Simulation summary

Task: estimate the DFT-PBEsol result for NbN (Fm-3m) (in biaxial tension in (100), equal strains in the plane, free along its normal) (remark: in r2SCAN the structure is unstable, or nearly so, even before it's strained).
Answer: average in-plane true stress at 12% biaxial strain 40.9 GPa, average in-plane true stress at 14% biaxial strain 41.5 GPa, average in-plane true stress at 16% biaxial strain 40.9 GPa and average in-plane true stress at 18% biaxial strain 39.8 GPa